DD-RSH-CAM gives the Pb_Al defect in CuAu-I Ga0.5Al0.5As (chemically ordered alloy) a minimum Pb–As interatomic distance in charge state +1 of 2.65 Å, an off-center displacement of Pb (charge state +1) of 0.02 Å, a minimum Pb–As interatomic distance in charge state -1 of 2.79 Å and an off-center displacement of Pb (charge state -1) of 0.53 Å.